| crystal | system | theory | remark | LTC at 300 K with the defect modelled solely by changes in interatomic force constants [W/m·K] |
|---|---|---|---|---|
| zinc-blende silicon carbide | hafnium incorporated on the carbon sublattice, charge state +2, off-site Hf (interstitial–vacancy-like), free-carrier scattering neglected, defect concentration 1×10²⁰ cm⁻³ | HSE06 (partly with r2SCAN force constants) + T-matrix and Boltzmann transport | the same calculation in r2SCAN missed its lab check on dopants that give free carriers; the defect's scattering is probably a little low; may not be converged in the phonon mesh; from a small supercell, whose images affect the defect strongly | 201 |